r2SCAN+rVV10 gives Sn$_2$Te$_3$ in R$\bar{3}$m, No. 166 a nearest neighbours (Sn–Te) of 2.96 Å.

r2SCAN gives the (001) surface of Sr4ZrTi3O12 in P4/mmm (ending in SrO over TiO2, SrO, TiO2, SrO and ZrO2 and, on the other side, ending in TiO2 over SrO and ZrO2) a mean surface energy of 1.23 J/m², a filled surface states above valence top of 0.66 eV, an empty surface states below conduction bottom of 0.26 eV and a mean tensile surface stress averaged over directions of 1.7 N/m.

HSE06 gives a Tm$_{Hg}$ center in HgAg$_2$GeS$_4$ in Pc, No. 7 (remark: 4f levels left out) a transition level above valence band (+1/0) of 1.52 eV and a transition level below conduction band (+1/0) of 0.01 eV.

r2SCAN predicts that the (10-11) surface of Zr4O in R-3 (ending in half a plane of O over Zr, Zr, Zr and O) has a surface energy of 2.01 J/m².